DFT results

GGA-PBE run on Sn₃ZnS₂Se₂ [I4/mmm] finished: N(E) within ~0.2 eV of EF = 0.111 states/eV per atom
GGA-PBE run on Ca₂HfVO₆ [P4/mmm] (remark: doubtful: it includes the strain energy of another functional's geometry) finished: E_form = -2.94 eV/atom
GGA-PBEsol run on Mg₂LaNi₉ [R-3m], +1% equibiaxial strain in (0001) finished: N(E) within ~0.4 eV of EF = 1.033 states/eV per atom, degree of spin polarisation around EF = -23.44 %, largest atomic spin magnetic moment = 0.281 μB, E_strain = 1.958 meV/atom, mean biaxial stress (tension positive) = 2.600 GPa
GGA-PBEsol run on Sc₂CuSiN₄ [P-6m2] finished: lattice parameter a = 3.351 Å, unit-cell edge length c = 9.401 Å, mass per unit volume = 4.315 g/cm3, average nearest-neighbor distance = 1.941 Å